First-principles data

Formula; Space group; System; Method; Result
NaO3Cl; P2_13; Na-site Sr (Sr_Na), sublattice concentration 1/8; HSE06; "theoretical maximum gap around the Fermi energy 5.785 eV; theoretical E_LUMO − E_HOMO 0.128 eV; total magnetic moment per cell 1 μB; largest single-site spin moment (m_max) 0.073 μB"
In6AlP5Sb2; R3m; neutral vacant In site (Va_In) (site 1 of 6), supercell size: 42 atoms; r2SCAN+D3(BJ); largest single-site spin moment (m_max) 0.084 μB
Mg2SeI2; P-3m1; sheet, 1 layer; r²SCAN; ionisation energy 6.4 eV
CaAuGa6; P4/mmm; Au-site Cu (Cu_Au), sublattice concentration 1/4; MACE-MPA-0 (machine-learned potential); substitution energy E_sub 0.3 eV